DFT results

Li5MoBr8 [Cmmm]
functional: r2SCAN+U
mean atomic volume: 23.7 Å3/atom

RbGe3As3 [Pnma]
functional: r2SCAN+rVV10
D_calc: 4.80 g/cc
formation energy ΔEcp relative to the most competing phases: -10 meV per atom
cohesive energy per atom: 3.43 eV per atom

ZrGeTe4 [Cmc21]
functional: rev-vdW-DF2
D_calc: 6.30 g/cc
formation energy ΔEcp relative to the most competing phases: -5 meV per atom

La4Bi2O9 [P1]
functional: r2SCANh, of the electrons alone, at long wavelengths
n_max − n_min: 0.108
optical index n: 1.971